Computed values

An O atom (bonded to 2 Ga and 1 Zn at 1.87 to 2.03 Å) in a-InGaZnO<sub>4</sub> (low density, 5.53 g/cc) (non-defective cell, melt-quench realization 3) was studied in LAK on r2SCAN geometries (remark: such values missed their lab check; a learned potential made the glass), where its ¹⁷O quadrupolar coupling constant C_Q equals 3.97 MHz.